First-principles data

## Cu₂Ge₂O₇Pb (Cmcm, No. 63), temperature: 300
Boltzmann equation in PET-OMat, on a structure that the potential relaxed and DFT didn't results
directionally averaged lattice contribution to the thermal conductivity at 300 K (MLFF + BTE): 1.86 W/(m·K)
maximum directional lattice thermal conductivity κ_lat at T = 300 K (BTE with MLIP force constants): 2.19 W/(m·K)
lattice thermal conductivity along the least conductive direction at 300 K (BTE, machine-learned potential): 1.34 W/(m·K)
max/min LTC anisotropy at 300 K (MLIP-BTE): 1.63
directionally averaged lattice thermal conductivity κ_L of the isotopically pure crystal at 300 K from the phonon BTE with an ML potential: 1.87 W/(m·K)
mean relative phonon linewidth at 300 K (BTE, machine-learning potential): 3.39 %